DFT results

trigonal HfMoSi2C4 in P3m1, trigonal, -1% (0001) biaxial strain / PBE / strain energy: 3.009 meV per atom / average in-plane stress (σ_xx + σ_yy)/2 (tensile > 0): -3.861 GPa
orthorhombic TiRuO4 in Cmmm, orthorhombic, -3% (100) biaxial strain / PET-OMat-S (machine-learned potential) / strain energy: 37.15 meV per atom / average in-plane stress (σ_xx + σ_yy)/2 (tensile > 0): -19.62 GPa
orthorhombic Ag4Cu3Al in Pmm2, orthorhombic, ε_biax = +3% in the (100) plane, all other strains zero / EAM (force field) / strain energy: 21.07 meV per atom / average in-plane stress (σ_xx + σ_yy)/2 (tensile > 0): 6.875 GPa
rutile SnO2 in P4_2/mnm, tetragonal, ε_biax = +2.4% in the (110) plane, all other strains zero / PET-MAD-S 1.6 (machine-learned potential) / strain energy: 22.34 meV per atom / average in-plane stress (σ_xx + σ_yy)/2 (tensile > 0): 11.71 GPa
cubic Y3TlZnP4 in P-43m, cubic, uniaxial [111] strain of -0.8% / SevenNet-0 (machine-learned potential) / strain energy: 0.064 meV per atom / σ (uniaxial, tension positive): -0.100 GPa
galena (PbS), -1.5% (001) biaxial strain / PET-OMat-S (machine-learned potential) / strain energy: 5.398 meV per atom / average in-plane stress (σ_xx + σ_yy)/2 (tensile > 0): -2.247 GPa
hexagonal CoMnP in P-62m, hexagonal, uniaxial ε_[1-100] = +1.5%, ε_⊥ = 0 / MACE-MPA-0 (machine-learned potential) / strain energy: 2.136 meV per atom / σ (uniaxial, tension positive): 4.036 GPa
rhombohedral CoNi3Al4 in R-3m, rhombohedral, ε_biax = +3% in the (0001) plane, all other strains zero / CHGNet 0.3.0 (machine-learned potential) / strain energy: 23.91 meV per atom / average in-plane stress (σ_xx + σ_yy)/2 (tensile > 0): 10.04 GPa
1T-PdTe2, uniaxial ε_[1-100] = +2%, ε_⊥ = 0 / MACE-MPA-0 (machine-learned potential) / strain energy: 2.710 meV per atom / σ (uniaxial, tension positive): 1.688 GPa
orthorhombic ordered Cd0.2Hg0.4Zn0.4Te in Imm2, orthorhombic, uniaxial [100] strain of +2.25% / PBE / strain energy: 2.186 meV per atom / σ (uniaxial, tension positive): 0.935 GPa
TiSiO4 in P2, +1% biaxial strain in the (010) plane / MACE-MPA-0 (machine-learned potential) / strain energy: 0.652 meV per atom / average in-plane stress (σ_xx + σ_yy)/2 (tensile > 0): 0.655 GPa
rhombohedral Zn2HfSnO6 in R3, rhombohedral, -0.8% (11-20) biaxial strain / PBEsol / strain energy: 1.476 meV per atom / average in-plane stress (σ_xx + σ_yy)/2 (tensile > 0): -2.368 GPa
monoclinic WP2, uniaxial [001] strain of -2.4% / PET-MAD-S 1.6 (machine-learned potential) / strain energy: 8.244 meV per atom / σ (uniaxial, tension positive): -7.090 GPa
cubic ordered Ge0.125Si0.875 in P-43m, cubic, -1.2% (001) biaxial strain / GFN1-xTB (tight binding) / strain energy: 2.650 meV per atom / average in-plane stress (σ_xx + σ_yy)/2 (tensile > 0): -1.609 GPa
orthorhombic HfWO5 in Pmn2_1, orthorhombic, ε_biax = +2% in the (010) plane, all other strains zero / PBE (remark: doubtful) / strain energy: 13.31 meV per atom
CoGa3 in P42/mnm, -1.5% uniaxial strain along [001] / PBEsol / strain energy: 1.493 meV per atom / σ (uniaxial, tension positive): -1.816 GPa
tetragonal Ba2SrTi3O9 in P4mm, tetragonal, +0.8% (001) biaxial strain / LDA / strain energy: 1.569 meV per atom / average in-plane stress (σ_xx + σ_yy)/2 (tensile > 0): 2.867 GPa
orthorhombic Hf2ZrNbO8 in Pmm2, orthorhombic, uniaxial [100] strain of +0.75% / PBE / strain energy: 0.434 meV per atom / σ (uniaxial, tension positive): 1.742 GPa
hexagonal MgCu2VO4 in P-6m2, hexagonal, -1.5% (0001) biaxial strain / PET-OMAD-S (machine-learned potential) / strain energy: 3.904 meV per atom / average in-plane stress (σ_xx + σ_yy)/2 (tensile > 0): -4.040 GPa
tetragonal ordered NaTa0.5Nb0.5O3 in P4/mmm, tetragonal, uniaxial ε_[110] = +3.6%, ε_⊥ = 0 / LDA (remark: doubtful) / strain energy: 16.47 meV per atom
monoclinic Si7C in C2/m, monoclinic, +1.5% (001) biaxial strain / MACE-MPA-0 (machine-learned potential) / strain energy: 3.829 meV per atom / average in-plane stress (σ_xx + σ_yy)/2 (tensile > 0): 2.276 GPa
rutile VO2, ε_biax = +2.4% in the (001) plane, all other strains zero / PBEsol (remark: doubtful) / strain energy: 17.34 meV per atom
monoclinic Co3Fe in C2/m, monoclinic, +1.2% (001) biaxial strain / SevenNet-0 (machine-learned potential) / strain energy: 1.475 meV per atom / average in-plane stress (σ_xx + σ_yy)/2 (tensile > 0): 1.720 GPa
monoclinic SnSi2O6 in C2, monoclinic, ε_biax = +1.6% in the (001) plane, all other strains zero / PBEsol / strain energy: 0.748 meV per atom / average in-plane stress (σ_xx + σ_yy)/2 (tensile > 0): 0.921 GPa
tetragonal RbLaTa2O7 in P4/mmm, tetragonal, +1% (110) biaxial strain / PBEsol / strain energy: 1.193 meV per atom / average in-plane stress (σ_xx + σ_yy)/2 (tensile > 0): 1.478 GPa
monoclinic Li2MnO2F in Cc, monoclinic, -1% (001) biaxial strain / CHGNet 0.3.0 (machine-learned potential) / strain energy: 0.762 meV per atom / average in-plane stress (σ_xx + σ_yy)/2 (tensile > 0): -1.292 GPa
WMoZn12 in R-3m, -4.5% biaxial strain in the (0001) plane, other dimensions held / MACE-MPA-0 (machine-learned potential) / strain energy: 74.06 meV per atom / average in-plane stress (σ_xx + σ_yy)/2 (tensile > 0): -18.03 GPa
trigonal ordered MgS0.5Te0.5 in P3m1, trigonal, -2% (11-20) biaxial strain / PBEsol / strain energy: 4.146 meV per atom / average in-plane stress (σ_xx + σ_yy)/2 (tensile > 0): -1.089 GPa
orthorhombic ordered W0.5Mo0.5 in Cmme, orthorhombic, +1.5% (001) biaxial strain / SevenNet-0 (machine-learned potential) / strain energy: 3.025 meV per atom / average in-plane stress (σ_xx + σ_yy)/2 (tensile > 0): 1.706 GPa
monoclinic Ta3VO10 in Pm, monoclinic, uniaxial [100] strain of -1% / PET-OMat-S (machine-learned potential) / strain energy: 1.210 meV per atom / σ (uniaxial, tension positive): -3.585 GPa
trigonal HfO2 in P3_121, trigonal, applied [11-20]–[1-100] shear of +3% / PET-MAD-S 1.6 (machine-learned potential) / strain energy: 8.854 meV per atom / shear component of the stress tensor: 0.334 GPa
WMoS2Te2, sheet, +2% biaxial strain in its plane / r2SCAN / strain energy: 9.962 meV per atom / average in-plane stress (tensile positive): 2.442 N/m